Nb₃Te₄ in P6₃/m, (0001) slab, 3.6 Å thin film by DFT-PBEsol => DOS within ~0.2 eV of EF 0.567 states/eV per atom
hcp Pd in P63/mmc by PW91 => DOS within ~0.2 eV of EF 2.445 states/eV per atom
VMnB₂ in Amm2, (010) slab, 9.0 Å thin film by DFT-PBE (remark: doubtful) => DOS within ~0.2 eV of EF 0.747 states/eV per atom, spin polarization near EF 6.40 %, maximum spin magnetic moment on a single atom 3.002 μ_B
Hf₂TaC₃ in I4/mmm by DFT-PBE => DOS within ~0.2 eV of EF 0.219 states/eV per atom
ZrV₂CN₂ in P3m1, (11-20) slab, 7.6 Å thin film by PW91 => DOS within ~0.2 eV of EF 0.504 states/eV per atom
MoNi, thin (110)-oriented layer, roughly 11 Å in thickness, a {100} face of the cubic parent, outermost nickel substituted with platinum by DFT-PBEsol => DOS within ~0.2 eV of EF 1.050 states/eV per atom
NiCu₆, thin (001)-oriented layer, roughly 8 Å in thickness, a {311} face of the cubic parent, outermost copper substituted with gold by DFT-r2SCAN => DOS within ~0.2 eV of EF 0.366 states/eV per atom
Cu₃Ga in P6₃/mmc, (0001) slab, 6.4 Å thin film by DFT-PBE => DOS within ~0.2 eV of EF 0.434 states/eV per atom
Hf₂ZrC₃ in Immm, (001) slab, 9.8 Å thin film by DFT-PBE => DOS within ~0.2 eV of EF 0.329 states/eV per atom
LaPtGe in I41md, (110) surface, 4.6 Å film by DFT-PBEsol => DOS within ~0.2 eV of EF 0.578 states/eV per atom
dimolybdenum carbide (Mo₂C) in P-3m1, (11-20) slab, 6.1 Å thin film by DFT-PBE => DOS within ~0.2 eV of EF 0.920 states/eV per atom
tantalum (Ta), thin (110)-oriented layer, t ≈ 14 Å, outermost Ta atoms replaced with Fe by DFT-PBE => DOS within ~0.2 eV of EF 1.246 states/eV per atom, spin polarization near EF -24.00 %, maximum spin magnetic moment on a single atom 2.290 μ_B
WAl₂ in Cmmm by DFT-PBE => DOS within ~0.2 eV of EF 0.573 states/eV per atom
ZrTiN₂ in P4/mmm, (110) slab, 6.6 Å thin film by DFT (LDA) => DOS within ~0.2 eV of EF 0.441 states/eV per atom
L10 AuCu in P4/mmm, (110) surface, 6.2 Å film by DFT-PBE (remark: doubtful) => DOS within ~0.2 eV of EF 0.385 states/eV per atom
Fe5Ni in Cmmm by DFT-PBE => DOS within ~0.2 eV of EF 0.997 states/eV per atom, spin polarization near EF 10.60 %, maximum spin magnetic moment on a single atom 2.456 μ_B
indium (In) in Cmce, (001) slab, 5.1 Å thin film by DFT-PBEsol (remark: doubtful) => DOS within ~0.2 eV of EF 0.531 states/eV per atom
TiNbO₄ in Cmmm by DFT-PBE => DOS within ~0.2 eV of EF 0.567 states/eV per atom
nisbite (nickel diantimonide), (010) slab, 12.5 Å thin film by r2SCAN+rVV10 => DOS within ~0.2 eV of EF 0.501 states/eV per atom
face-centered cubic ruthenium, (001) slab, 7.5 Å thin film by DFT-r2SCAN => DOS within ~0.2 eV of EF 1.326 states/eV per atom
AgCu₂ in P-3m1, (10-10) slab, 11.7 Å thin film by DFT (LDA) => DOS within ~0.2 eV of EF 0.288 states/eV per atom
beta-LiAg in Pm-3m, (110) slab, 6.7 Å thin film by revPBE (remark: doubtful) => DOS within ~0.2 eV of EF 0.302 states/eV per atom
blue gold (AuIn₂), (110) slab, 9.2 Å thin film by DFT (LDA) (remark: doubtful) => DOS within ~0.2 eV of EF 0.383 states/eV per atom
CoNi₂Si₆ in P-3m1 by DFT-PBE => DOS within ~0.2 eV of EF 0.206 states/eV per atom
Ge2Al2Se5 in P-3m1 by DFT-r2SCAN (remark: doubtful) => DOS within ~0.2 eV of EF 0.020 states/eV per atom
hafnium nitride (HfN) in P6₃/mmc, (10-10) slab, 8.2 Å thin film by vdW-DF2 => DOS within ~0.2 eV of EF 0.342 states/eV per atom
BaFe₂PAs in I4mm by DFT-PBEsol => DOS within ~0.2 eV of EF 0.563 states/eV per atom
Rb₆PAs in P-6m2, (11-20) slab, 15.3 Å thin film by DFT-PBE (remark: doubtful) => DOS within ~0.2 eV of EF 0.285 states/eV per atom
AuIn, thin (110)-oriented layer, with a thickness of about 8 Å by DFT-PBEsol => DOS within ~0.2 eV of EF 0.295 states/eV per atom
NiBi2 in C2/m, (001) surface, 16.4 Å film by DFT-PBEsol => DOS within ~0.2 eV of EF 0.538 states/eV per atom
tungsten digermanide (WGe₂) in I4/mmm by DFT (LDA) => DOS within ~0.2 eV of EF 0.282 states/eV per atom, average vF 4.634 10⁵ m/s
FeRu in P4/mmm, (110) slab, 7.3 Å thin film by DFT (LDA) (remark: doubtful) => DOS within ~0.2 eV of EF 1.554 states/eV per atom